Simulation summary

PET-OMat-S (machine-learned potential) predicts that Fe$_5$Pt$_2$PdNi$_2$ intermetallic (space group P4mm) has a formation energy of -0.11 eV/atom.
PET-OMat-S (machine-learned potential) predicts that Ga2 In2 S5 Se1 (space group C2) has a formation energy of -0.46 eV/atom.
PBEsol predicts that TiRhPtAu intermetallic (space group I$\bar{4}$m2) has a formation energy of -0.62 eV/atom.
MACE-MPA-0 (machine-learned potential) predicts that ruthenium iridium silicide (RuIr$_2$Si$_2$) (space group P$\bar{3}$m1) has a formation energy of -0.54 eV/atom.
MACE-MPA-0 (machine-learned potential) gives Pd1 S4 Se1 Ta2 Te1 (space group Cm) (remark: doubtful: it includes the strain energy of another functional's geometry) a formation energy of -0.73 eV/atom.
LDA predicts that C1 Ge1 Si2 (space group C2) (remark: doubtful: it includes the strain energy of another functional's geometry) has a formation energy of 0.17 eV/atom.
SevenNet-l3i5 (machine-learned potential) predicts that CsAcS2 (space group R-3m) has a formation energy of -1.88 eV/atom.
HSE06 predicts that Ca$_2$MgPd$_2$ intermetallic (space group Immm) (remark: doubtful: it includes the strain energy of another functional's geometry) has a formation energy of -0.74 eV/atom.
SG4 gives Ti6CuTeSe (space group P-6) a formation energy of -0.53 eV/atom.
PBEsol gives As1 La1 Te1 (space group Pnma) a formation energy of -1.32 eV/atom.
HSE06 gives Ba2 H2 Se1 (space group P$\bar{3}$m1) a formation energy of -1.24 eV/atom.
r2SCAN gives Hf3ZrPt4Al2Bi2 (space group C2) a formation energy of -1.00 eV/atom.
rSCAN gives Ag1 Al1 S1 Se1 (space group I2$_1$2$_1$2$_1$) a formation energy of -0.84 eV/atom.
N12 predicts that Bi1 P1 Sr2 Zn1 (space group P2$_1$/m) has a formation energy of -0.66 eV/atom.
revTPSS gives a freestanding sheet of Re1 S1 Te1 (space group P$\bar{1}$) (1 layer) (remark: doubtful: it includes the strain energy of another functional's geometry) a formation energy of -0.32 eV/atom.
mBEEF predicts that Mg$_2$NiAg intermetallic (space group P4/mmm) (remark: doubtful: it includes the strain energy of another functional's geometry) has a formation energy of -0.24 eV/atom.
r2SCAN predicts that Ba4 Ge1 Si3 Sr4 (space group P$\bar{4}$3m) has a formation energy of -0.47 eV/atom.
PET-OMat-S (machine-learned potential) predicts that Hf$_5$In intermetallic (space group P4/mmm) has a formation energy of -0.04 eV/atom.
PBEsol gives Sc3RhGaAl2SnGe (space group Pm) a formation energy of -0.80 eV/atom.
PBEsol gives Ba$_5$Ga$_2$Al$_3$Sn intermetallic (space group P$\bar{6}$m2) a formation energy of -0.48 eV/atom.
rev-vdW-DF2 predicts that hafnium tantalum selenide (HfTaSe) (space group P4/nmm) (remark: doubtful: it includes the strain energy of another functional's geometry) has a formation energy of -0.77 eV/atom.
r2SCAN gives Ir$_8$Cu$_2$Al$_5$Ga intermetallic (space group Amm2) a formation energy of -0.70 eV/atom.
HSE06 predicts that Hf$_4$PtPd intermetallic (space group P4/mmm) has a formation energy of -0.70 eV/atom.
r2SCAN gives zirconium tantalum niobium silicide (Zr$_4$TaNbSi$_4$) (space group P4/m) a formation energy of -0.90 eV/atom.